First-principles data

Within HSE06 ΔSCF on r2SCAN geometries, a metal with a share of the trapped electrons at an O vacancy holding one H (charge -1; with two electrons trapped on metals) in amorphous Ga2O3 (remark: not checked against measurements; a learned potential made the glass; without the cell's charged background, about 0.2 eV higher per unit of positive charge; some sites include a lasting rearrangement of the glass; most sites are probably less stable than at charge +1) is found to have a mean Ga 2p core-level binding-energy shift over 22 Ga sites (relative to the Ga mean in the defect-free film) of -0.43 eV, a ΔEB(Ga 2p) relative to the Ga average in the defect-free film (minimum of 22 Ga sites) of -1.44 eV and a Ga 2p core-level binding energy shift relative to the Ga average in the defect-free film (maximum over 22 sites where the atom is Ga) of -0.02 eV.
Within HSE06 on r2SCAN geometries, an O atom (bonded to 2 In and 2 Ga at 1.87 to 2.39 Å) in amorphous 3:2:1 indium-gallium-zinc oxide (defect-free, quenched sample 1) (remark: such values missed their lab check; a learned potential made the glass) is found to have a NQCC C_Q for ¹⁷O of 2.56 MHz.
Within PBE0-D3(BJ)//ωB97X-D3(BJ), the gas-phase ion-pair formation e⁻ + InMe(OH) → InMe⁺ + OH⁻ + e⁻ (remark: not checked against measurements) is found to have a thermochemical threshold at 0 K of 8.14 eV.
gaseous HfI2⁺ (doublet, cation of: hafnium diiodide) was studied in ωB97X-D3(BJ), where its ZPE correction equals 0.035 eV.